DFT results

formula, case, functional, remark, log10 of the uptake rate on Cu(111) over that on SiO2 (250 °C), log10 of the uptake rate on Cu(111) over that on SiO2 (350 °C)
"bare copper(111) versus amorphous SiO2, OH coverage 4.1 nm⁻²", "initial uptake of RuO4 after the inhibitor trimethoxy(phenyl)silane (100 Pa; a full layer wherever it stays), precursor at 10 Pa", transition-state theory on optB88-vdW//r²SCAN+rVV10 (no better than guessing on published processes), "r2SCAN+rVV10 missed its lab check on sticking probabilities; first steps on ideal surfaces, not a film's selectivity; one patch of a glass that a learned potential made; the slab has a lower form; this approach missed its lab check on selectivity; uptake on Cu(111) may be too high", 6.0, 6.0